Within transition-state theory on rev-vdW-DF2//r2SCAN+rVV10, the reaction TiBr4 → TiBr3* + Br* at a full inhibitor layer of aniline (bound by aniline → C6H6N* + ½ H2; 1.9 per nm²), less one molecule per cell, on clean (0001) surface of ruthenium (cell footprint 1.57 nm², gas pressure set to 10 Pa) (remark: not checked against measurements; from a constrained structure, not a true saddle; with estimated vibrations) is found to have a log10 of the reactive uptake coefficient at 400 °C of 0.0. Within transition-state theory on rev-vdW-DF2//r2SCAN+rVV10, the reaction Mo(PhEt)2 → Mo(PhEt)* + PhEt (Mo(PhEt)2 = bis(ethylbenzene)molybdenum) on amorphous Si3N4 with 4.3 × 10¹⁴ F/cm² and 4.3 × 10¹⁴ NH/cm² (cell footprint 1.16 nm², gas pressure set to 10 Pa) (remark: this method missed its lab check on sticking probabilities; a lower path may exist; a structure isn't fully relaxed; an upper limit; from a constrained structure, not a true saddle; its edge-sharing tetrahedra may be unusually reactive; one patch of a glass that a learned potential made; the slab has a lower form; with estimated vibrations) is found to have a log10 of the reactive uptake coefficient at 250 °C of -19.1. The reaction Ru(tmm)(CO)3 → Ru(tmm)(CO)2* + CO* (Ru(tmm)(CO)3 = tricarbonyl(trimethylenemethane)ruthenium) at a full inhibitor layer of phenylphosphonic acid (bound by PhPO3H2 → PC6H6O3* + ½ H2; 4.5 per nm²) on bare (100) face of TiN (cell footprint 1.78 nm², gas pressure set to 10 Pa) was studied in transition-state theory on r2SCAN+rVV10 (remark: not checked against measurements; from a constrained structure, not a true saddle; with estimated vibrations), where its log10 of the reactive uptake coefficient at 250 °C equals -43.4. The reaction O-H* + Hf(NMe2)4 → O-Hf(NMe2)3* + HNMe2 (Hf(NMe2)4 = tetrakis(dimethylamido)hafnium) on OH/H-terminated Si0.5Ge0.5(100) (Si-OH and Ge-H on every dimer, alternating from side to side along the row) (cell footprint 1.22 nm², gas pressure set to 10 Pa) was studied in transition-state theory on ωB97M-V//r2SCAN+rVV10 (remark: r2SCAN+rVV10 missed its lab check on sticking probabilities; an upper limit; no saddle was found; one random arrangement of the alloy), where its log10 of the reactive uptake coefficient at 250 °C equals 0.0. Within transition-state theory on rev-vdW-DF2//r2SCAN+rVV10, the reaction AlH3(NMe3) → AlH3* + NMe3 (AlH3(NMe3) = trihydrido(trimethylamine)aluminium) at a full inhibitor layer of (dimethylamino)trimethylsilane (bound by SiMe3(NMe2) + H* → SiC3H9* + C2H7N; 0.7 per nm²) on methylated amorphous SiO2 with 2.8 Si-CH3/nm² and 1.4 OH/nm² (model of SiOCH) (cell footprint 1.45 nm², gas pressure set to 10 Pa) (remark: not checked against measurements; no saddle was found; one patch of a glass that a learned potential made; the products lie above the transition state; the slab may have a lower form; with estimated vibrations) is found to have a log10 of the reactive uptake coefficient at 250 °C of -7.5. The reaction C4H10O3P* + H2 → BuPO3H2 + H* at a full inhibitor layer of butylphosphonic acid (bound by BuPO3H2 → PC4H10O3* + ½ H2; 5.9 per nm²) on clean (110) surface of molybdenum (cell footprint 1.54 nm², gas pressure set to 10 Pa) was studied in transition-state theory on r2SCAN+rVV10 (remark: this method missed its lab check on layers' densities and losses; a higher saddle may lie on the way; a lower path may exist; other bonds change too), where its log10 of the reactive uptake coefficient at 250 °C equals -12.8. The reaction Ru(acac)3 → Ru(acac)2* + acac* (Ru(acac)3 = tris(acetylacetonato)ruthenium) on bare cubic TaN(100), distorted (1.54 nm² cell, gas at 10 Pa) was studied in transition-state theory on optB88-vdW//r2SCAN+rVV10 (remark: r2SCAN+rVV10 missed its lab check on sticking probabilities; a structure isn't fully relaxed; from a constrained structure, not a true saddle; its electronic state is in doubt; the ideal slab's distortion is peculiar to this cell; with estimated vibrations), where its log10 of the reactive uptake coefficient at 250 °C equals 0.0. Within transition-state theory on rev-vdW-DF2//r2SCAN+rVV10, the reaction O-H* + HfCl4 → O-HfCl3* + HCl at a full inhibitor layer of butanethiol (bound by BuSH + NH2* → C4H9S* + NH3; 3.8 per nm²), less one molecule per cell, on (001)-oriented monoclinic HfO2 with an aminated surface of 3.8 NH2 bridges and 3.8 OH bridges per nm² (cell footprint 1.06 nm², gas pressure set to 10 Pa) (remark: not checked against measurements; no saddle was found; the products lie above the transition state; the slab has a lower form; with estimated vibrations) is found to have a log10 of the reactive uptake coefficient at 250 °C of -0.2.